Formula; Symmetry; Case; Theory; Remark; Result; measured
orthorhombic BaSi2; -; -; r2SCAN; -; "density 3.63 g/cm³; energy above competing phases -30 meV/atom; cohesive energy 4.25 eV/atom"; density 3.54 g/cm³ (orthorhombic BaSi2 type)
rhombohedral CsNaGd2S4; R-3m; temperature: 300; Boltzmann equation in r2SCAN+rVV10; without scattering by spins; "mean lattice thermal conductivity in r2SCAN with dispersion forces at 300 K 3.5 W/(m K); lattice thermal conductivity in its worst direction at 300 K by the Boltzmann equation in r2SCAN 1.67 W/(m K); ratio of the best direction's lattice thermal conductivity to the worst's at 300 K by the Boltzmann equation in r2SCAN 2.61"; -
orthorhombic BPH4; P212121; -; the Bethe-Salpeter equation (on r2SCAN's bands); -; "binding energy of the lowest singlet exciton by the Bethe-Salpeter equation 1.368 eV; height of the lowest singlet exciton above the lowest triplet 361.1 meV; best-polarised oscillator strength of the first bright exciton 1.6 per nm³; total oscillator strength of the first bright exciton 0.55 per nm³; separation of the lowest singlet from the first that isn't dark 3 meV; height of the first bright exciton above the lowest singlet 166 meV"; -
orthorhombic LaOTe2; Cmcm; -; r2SCAN+rVV10; -; "spin polarisation of the current, negative for the minority spin 0.00 %; root-mean-square Fermi velocity 15.89 10⁵ m/s; lowest plasma frequency of any direction 0.24 eV; resistivity times mean free path 17.5 10⁻¹⁶ Ω m²; resistivity times mean free path, along the best axis 11.3 10⁻¹⁶ Ω m²; highest plasma frequency of any direction 8.60 eV"; -
orthorhombic Cs2CdSnTe4; Fddd; -; HSE06; -; theoretical band gap 1.65 eV; -
rhombohedral SrNi6Al6TiO18; R-3; -; r2SCAN+U; -; density 5.10 g/cm³; -
monoclinic K2SrSnSeS3; Cc; -; r2SCAN; -; "density 3.34 g/cm³; energy above competing phases 21 meV/atom; cohesive energy 3.68 eV/atom"; -
orthorhombic VCoGe; Pnma; -; r2SCAN; -; "spin polarisation of the current, negative for the minority spin 0.00 %; lowest plasma frequency of any direction 0.44 eV; highest plasma frequency of any direction 0.78 eV; resistivity times mean free path 143.5 10⁻¹⁶ Ω m²; resistivity times mean free path, along the best axis 111.6 10⁻¹⁶ Ω m²; resistivity times mean free path, along the worst axis 233.9 10⁻¹⁶ Ω m²"; -
rhombohedral YAgMgTe3; R3m; temperature: 600, bands: hse06, carriers: electrons, doping: 19; strained cells' stresses (r2SCAN); -; longitudinal modulus, as AMSET was given it 61 GPa; -
rhombohedral Cr3Re2C4; R3m; (01-12)-oriented surface, without spin polarization; PBEsol; -; surface energy 3.62 J/m²; -
tetragonal HfTiPt4Zn2; P4/mmm; (113)-oriented surface; r2SCAN; -; surface energy 1.78 J/m²; -
hexagonal LaPd2Hg3; P6/mmm; -; r2SCAN; -; "highest vibration at Γ, without the longitudinal shift 177 cm⁻¹; lowest optical vibration -33 cm⁻¹"; -
rhombohedral La2NiIr3; R-3m; (10-11)-oriented surface, without spin polarization; r2SCAN; -; work function 3.03 eV; -
CaZn2Si4As6; P312; -; PBEsol; -; "density 4.44 g/cm³; energy above competing phases 206 meV/atom"; -
Fe7Si6; R-3; double counting: fixed, bands: r2scan, kelvin: 600; r2SCAN+DMFT at 600 K with a fixed double counting, paramagnetic, with an assumed rate for phonons; -; "resistivity at 600 K by DMFT 522 μΩ cm; Seebeck coefficient at 600 K by DMFT -25 μV/K"; -
monoclinic Cs3Na2TlV2O8; Pm; (10-1)-oriented surface; r2SCAN; -; surface energy 0.28 J/m²; -
rhombohedral HfAs; R3m; -; r2SCAN+rVV10; -; formation energy -1.13 eV per atom; -
tetragonal Ag2ZnSnS4; I-42m; -; r2SCAN+rVV10; -; volume 22.6 Å³ per atom; -
orthorhombic La(NH2)I2; Cmcm; -; r2SCAN+D4; -; formation energy -1.25 eV per atom; -
monoclinic Sc4As2Se3; C2/m; without spin polarization; r2SCAN; -; "density 4.61 g/cm³; cohesive energy 4.99 eV/atom"; -
Bi2MoO6; Pca21; -; PBEsol; -; net magnetic moment 0.00 μB per atom; -
monoclinic KFeS2; P21/c; -; HSE06; -; theoretical band gap 2.51 eV; KFeS2 (C2/c): band gap 0.35 eV
tetragonal YAg2Zn2(AsO4)3; I41/acd; (100)-oriented surface; r2SCAN; may be polar; surface energy 0.86 J/m²; -
FeCo10B3; Fm-3m; -; r2SCAN; -; "largest atomic moment 3.12 μB; magnetisation 1.47 T; size of the spin polarisation at Fermi level 68 %; lead of parallel spins over the best other order 96 meV per magnetic atom"; -
rhombohedral Pb2CoMnO6; R3; -; r2SCAN+U; -; "density-of-states mass of the electrons 0.82 mₑ; density-of-states mass of the holes 6.60 mₑ; electrons' least distance to the next band, among the states near their edge 1.83 eV; electron mass in the lightest direction 0.93 mₑ; electron mass in the heaviest direction 3.00 mₑ; distance from the electrons' edge to the other spin's 0.22 eV"; -
hexagonal PaB12; P63/mmc; -; r2SCAN; -; volume 8.1 Å³ per atom; -
cubic Ba2AuBi; Fm-3m; temperature: 300, bands: hse06, carriers: holes, doping: 19; AMSET without the carriers' screening of phonons (r2SCAN's bands fitted to HSE06's, with spin-orbit coupling); -; "Seebeck coefficient with 10¹⁹ holes per cm³ at 300 K by AMSET 267 μV/K; peak power factor with holes at 300 K by AMSET 32.5 μW/(cm K²); peak power factor with holes at 300 K by AMSET along the best axis 32.5 μW/(cm K²); ratio of the best axis's peak power factor with holes at 300 K by AMSET to the worst axis's at that doping 1.0; peak figure of merit with holes at 300 K for an assumed lattice 0.65"; -
tetragonal HoCoNiB2; I-4m2; -; PBEsol; -; "density 9.10 g/cm³; states at Fermi level 0.49 per eV per atom"; -
Mn3TaO8; Cmmm; -; HSE06; -; "theoretical least direct gap 1.87 eV; density 6.48 g/cm³; energy above competing phases 23 meV/atom"; -
CrIr2V3O12; Imm2; -; r2SCAN+U; -; formation energy -1.91 eV per atom; -
orthorhombic Rb4SnO4; P212121; -; r2SCAN; -; net magnetic moment 0.00 μB per atom; -
KGaBiSb3; Pnma; -; r2SCAN+rVV10; -; formation energy -0.28 eV per atom; -